Within r2SCAN, SnGe<sub>6</sub>Pb (R3m) is found to have an E<sub>f</sub> of 0.1 eV per atom.
Au<sub>3</sub>PtCa<sub>2</sub> (R-3m) (using the Ca<sub>2</sub>PtNi<sub>3</sub> cell parameters) was studied in HSE06, where its computed E<sub>g</sub> equals 0.0 eV.